Simulation summary

YBaNaBr6 [P-31c] was studied in r²SCAN+rVV10, where its valence-band separation E_v1 − E_v2 equals 0.00 eV.